DFT results

Formula  Space group  System  Theory  Calculated band gap [eV]
In2Al2AsSb3  Pmm2  on the lattice of In2Ga2AsSb3  r2SCAN meta-GGA  0.7
monoclinic Tl3TeBr  C2/m, no. 12  +3% (100) biaxial strain, out-of-plane dimension fixed  GW (G0W0@HSE06)  1.2
TaPt2  Immm  -  HSEsol  0.0
orthorhombic Ta2Al3  Fdd2, no. 43  -  HSE06 hybrid DFT  0.0